Sr$_3$NbRu$_2$O$_9$ (space group Cmmm), -1% equibiaxial strain in (001) by DFT-PBE -> largest O–ligand distance in the first coordination shell 2.014 angstrom, relative change in the (001) interplanar spacing 0.612 %
SiO2 (space group Ima2), +1.5% biaxial strain in the (100) plane by DFT-PBEsol -> largest O–ligand distance in the first coordination shell 1.622 angstrom, relative change in the (100) interplanar spacing -1.438 %
HfSn$_3$O$_8$ (space group Pmmm), at a pressure of 4.5 GPa by DFT-PBEsol -> largest O–ligand distance in the first coordination shell 2.197 angstrom, volume strain ε$_V$ -1.897 %
SnGe$_2$SiO$_8$ (space group C2/m), -1% [001] uniaxial strain by DFT-PBEsol -> largest O–ligand distance in the first coordination shell 2.037 angstrom, average strain perpendicular to the loading direction 0.344 %
ScPb$_2$NbO$_6$ (space group Pmm2), +1.5% [010] uniaxial strain by DFT-r2SCAN -> largest O–ligand distance in the first coordination shell 2.247 angstrom, average strain perpendicular to the loading direction -0.517 %
TiRu$_3$O$_8$ (space group C2/m), -1% [001] uniaxial strain by DFT-r2SCAN -> largest O–ligand distance in the first coordination shell 2.010 angstrom, average strain perpendicular to the loading direction 0.414 %
Li3Cu4NbO8 (space group C2/m), +1.2% uniaxial strain along [001] by DFT-PBEsol -> largest O–ligand distance in the first coordination shell 2.205 angstrom, average strain perpendicular to the loading direction -0.356 %
RbOH (space group P2$_1$/m), -0.8% equibiaxial strain in (001) by DFT-PBE -> largest O–ligand distance in the first coordination shell 0.973 angstrom
AgZn$_2$GaO$_4$ (space group P2/m), at a pressure of 2 GPa by DFT-PBEsol -> largest O–ligand distance in the first coordination shell 2.253 angstrom, volume strain ε$_V$ -1.295 %
NbV$_3$O$_8$ (space group Pmmm) by DFT-PBEsol -> largest O–ligand distance in the first coordination shell 1.978 angstrom
Pb$_2$SbVO$_6$ (space group Amm2), +1% [010] uniaxial strain by DFT-PBEsol -> largest O–ligand distance in the first coordination shell 2.092 angstrom, average strain perpendicular to the loading direction -0.249 %
Zn2Ga2InAlO8 (space group No. 6), -0.5% [100] uniaxial strain by DFT-PBEsol -> largest O–ligand distance in the first coordination shell 2.237 angstrom, average strain perpendicular to the loading direction 0.185 %
SrHfO$_3$ (space group Cmcm), -1% [100] uniaxial strain by DFT-PBE -> largest O–ligand distance in the first coordination shell 2.091 angstrom, average strain perpendicular to the loading direction 0.183 %
AlTiBi2O6 (space group No. 38), -1% [010] uniaxial strain by DFT-PBEsol -> largest O–ligand distance in the first coordination shell 2.265 angstrom, average strain perpendicular to the loading direction 0.276 %
AgFeO$_2$ (space group Cmcm), +1% [100] uniaxial strain by DFT-PBE -> largest O–ligand distance in the first coordination shell 2.101 angstrom, average strain perpendicular to the loading direction -0.236 %
ordered Al$_{0.5}$Ga$_{1.5}$O$_3$ (space group Cm), +2% equibiaxial strain in (010) by DFT-PBEsol -> largest O–ligand distance in the first coordination shell 2.076 angstrom, relative change in the (010) interplanar spacing -1.026 %